Computed values

| Compound | Space group | Case | Method | Remark | Result |
|---|---|---|---|---|---|
| BaNd$_2$CoS$_5$ | I4/mcm | (101) surface, outermost layer a half layer of S, subsurface Nd | DFT-r2SCAN | 4f levels left out | energy of occupied surface states above the valence band maximum 0.32 eV; azimuthally averaged tensile surface stress 0.3 N/m |
| Sr3CuPtO6 | C2/c | (11-1) surface, ending in Sr over Sr and 2 O | DFT-r2SCAN | - | energy of occupied surface states above the valence band maximum 0.11 eV; azimuthally averaged tensile surface stress 1.0 N/m |
| Rb$_2$Gd$_4$Cu$_4$S$_9$ | C2/m | (20$\bar{1}$) surface, outermost layer S, subsurface S and Cu | DFT-r2SCAN | - | energy of occupied surface states above the valence band maximum 0.23 eV; azimuthally averaged tensile surface stress -0.3 N/m |
| P2O5 | Fdd2 | (010) surface, ending in half a plane of O over O and P | DFT-r2SCAN | - | energy of occupied surface states above the valence band maximum 0.26 eV; depth of empty surface states below the conduction band minimum 1.57 eV; azimuthally averaged tensile surface stress 3.2 N/m |
| BaCa(O2)2 | P-1, No. 2 | (1 -1 0) face, O-terminated, with BaCaO2 beneath | DFT-r2SCAN | - | energy of occupied surface states above the valence band maximum 0.24 eV; azimuthally averaged tensile surface stress 1.1 N/m |
| IrF$_4$ | Fdd2 | (010) surface, outermost layer a half layer of F, subsurface a half layer of F and Ir | DFT-r2SCAN | - | energy of occupied surface states above the valence band maximum 0.10 eV; depth of empty surface states below the conduction band minimum 0.11 eV; azimuthally averaged tensile surface stress 0.5 N/m |
| double perovskite La$_2$MgPtO$_6$ | - | (111) surface, outermost layer O, subsurface 3 O | DFT-r2SCAN | - | energy of occupied surface states above the valence band maximum 0.36 eV; depth of empty surface states below the conduction band minimum 1.69 eV; azimuthally averaged tensile surface stress 0.8 N/m |
| Sr$_2$ZnSbN | P2$_1$/m | (001) surface, outermost layer Sr, subsurface Sb | r2SCAN+rVV10 | - | energy of occupied surface states above the valence band maximum 0.11 eV; azimuthally averaged tensile surface stress 0.4 N/m |
| NdPS | Pnma | (101) surface, ending in Nd over Nd and S | DFT-r2SCAN | 4f levels left out | energy of occupied surface states above the valence band maximum 0.12 eV; azimuthally averaged tensile surface stress 0.8 N/m |
| TiVO$_4$ | C2/m | (001) surface, outermost layer O, subsurface O and Ti | r2SCAN+U | - | energy of occupied surface states above the valence band maximum 0.41 eV; azimuthally averaged tensile surface stress 4.4 N/m |
| K$_3$NbS$_4$ | Pnma | (001) surface, outermost layer KS, subsurface 2 S, Nb and 2 K | r2SCAN+rVV10 | - | energy of occupied surface states above the valence band maximum 0.61 eV; azimuthally averaged tensile surface stress 0.3 N/m |
| Mg$_3$V$_2$O$_8$ | Cmce | (010) surface, outermost layer a half layer of MgO$_2$, subsurface VO$_2$ | DFT-r2SCAN | - | energy of occupied surface states above the valence band maximum 0.87 eV; depth of empty surface states below the conduction band minimum 0.13 eV; azimuthally averaged tensile surface stress -2.0 N/m |
| Na$_2$RuO$_3$ | C2/c | (010) surface, outermost layer a half layer of Na$_2$Ru$_2$, subsurface 2 O | DFT-r2SCAN | - | energy of occupied surface states above the valence band maximum 0.25 eV; depth of empty surface states below the conduction band minimum 0.18 eV; azimuthally averaged tensile surface stress 0.1 N/m |
| ZrGe$_2$O$_6$ | C2/c | (110) surface, outermost layer O, subsurface O and Zr | DFT-r2SCAN | - | energy of occupied surface states above the valence band maximum 0.24 eV; azimuthally averaged tensile surface stress 1.7 N/m |
| TiVF$_6$ | Fm$\bar{3}$m | (110) surface, outermost layer 2 F, subsurface TiVF$_2$ | r2SCAN+U | - | energy of occupied surface states above the valence band maximum 0.13 eV; azimuthally averaged tensile surface stress -0.2 N/m |
| rock-salt CaO | Fm-3m | (210) surface, ending in half a plane of CaO over CaO | DFT-r2SCAN | - | energy of occupied surface states above the valence band maximum 0.34 eV; depth of empty surface states below the conduction band minimum 0.77 eV; azimuthally averaged tensile surface stress 1.0 N/m |
| double perovskite La$_2$MgGeO$_6$ | - | (10$\bar{1}$4) surface, outermost layer O, subsurface O and La$_2$MgGeO$_2$ | DFT-r2SCAN | - | energy of occupied surface states above the valence band maximum 0.31 eV; depth of empty surface states below the conduction band minimum 0.72 eV; azimuthally averaged tensile surface stress 1.3 N/m |
| BaAu$_2$S$_2$ | I4$_1$/amd | (101) surface, outermost layer a half layer of Au, subsurface BaS | r2SCAN+rVV10 | - | energy of occupied surface states above the valence band maximum 0.18 eV; azimuthally averaged tensile surface stress 0.7 N/m |
| orthorhombic perovskite NaNiF$_3$ | - | (100) surface, outermost layer 2 F, subsurface Na | r2SCAN+U | - | energy of occupied surface states above the valence band maximum 0.26 eV; depth of empty surface states below the conduction band minimum 0.50 eV; azimuthally averaged tensile surface stress -0.1 N/m |
| MgIrF$_6$ | R$\bar{3}$ | (01$\bar{1}$2) surface, outermost layer a half layer of F, subsurface 2 F and MgIr | DFT-r2SCAN | - | energy of occupied surface states above the valence band maximum 0.12 eV; azimuthally averaged tensile surface stress 0.2 N/m |
| CuC$_4$N$_2$H$_4$Cl$_2$ | C2/m | (20$\bar{1}$) surface, outermost layer 2 H, subsurface 2 C | r2SCAN+rVV10 | - | energy of occupied surface states above the valence band maximum 0.12 eV; azimuthally averaged tensile surface stress 0.1 N/m |
| Lu2MoO6 | I-42m | (103) surface, ending in O over O and Lu | DFT-r2SCAN | - | energy of occupied surface states above the valence band maximum 0.24 eV; azimuthally averaged tensile surface stress 1.8 N/m |
| LaNiSb | F$\bar{4}$3m | (100) surface, outermost layer a half layer of Ni, subsurface LaSb | DFT-r2SCAN | - | energy of occupied surface states above the valence band maximum 0.25 eV; depth of empty surface states below the conduction band minimum 0.14 eV; azimuthally averaged tensile surface stress -0.3 N/m |
| CsSCN | Pnma | (100) surface, outermost layer S, subsurface C (out of CsC), N, Cs (out of CsC) and S | r2SCAN+rVV10 | - | energy of occupied surface states above the valence band maximum 0.99 eV; azimuthally averaged tensile surface stress 0.1 N/m |
| SrCu2O3 | Cmmm | (111) surface, ending in O over Cu | DFT-r2SCAN | - | energy of occupied surface states above the valence band maximum 0.11 eV; depth of empty surface states below the conduction band minimum 0.30 eV; azimuthally averaged tensile surface stress 0.8 N/m |
| SrMo3O6(PO4)2 | P21/m | (100) surface, ending in Sr over O | r2SCAN+U | - | energy of occupied surface states above the valence band maximum 0.38 eV; depth of empty surface states below the conduction band minimum 0.16 eV; azimuthally averaged tensile surface stress -0.2 N/m |
| Ba$_3$P$_4$ | Fdd2 | (010) surface, outermost layer BaP, subsurface BaP$_2$ | r2SCAN+rVV10 | - | energy of occupied surface states above the valence band maximum 0.15 eV; azimuthally averaged tensile surface stress 1.1 N/m |
| BaIrF6 | R-3 | (10-10) surface, ending in F over half a plane of F and F | DFT-r2SCAN | - | energy of occupied surface states above the valence band maximum 0.28 eV; azimuthally averaged tensile surface stress 0.5 N/m |
| ringwoodite (Mg$_2$SiO$_4$) | - | (111) surface, outermost layer a half layer of Mg, subsurface 4 O | DFT-r2SCAN | - | energy of occupied surface states above the valence band maximum 0.24 eV; depth of empty surface states below the conduction band minimum 2.72 eV; azimuthally averaged tensile surface stress -4.6 N/m |
| α-Zn2V2O7 | C2/c | (111) surface, ending in O over O, O and ZnV2O | DFT-r2SCAN | - | energy of occupied surface states above the valence band maximum 0.18 eV; azimuthally averaged tensile surface stress 0.5 N/m |
| Ba$_2$ErCl$_7$ | P2$_1$/c | (010) surface, outermost layer Cl, subsurface Ba | r2SCAN+rVV10 | 4f levels left out | energy of occupied surface states above the valence band maximum 0.33 eV; azimuthally averaged tensile surface stress 0.5 N/m |
| LiGdCl$_4$ | I4$_1$/a | (112) surface, outermost layer a half layer of Cl, subsurface Cl, a half layer of Cl and Cl | DFT-r2SCAN | - | energy of occupied surface states above the valence band maximum 0.48 eV; azimuthally averaged tensile surface stress 0.8 N/m |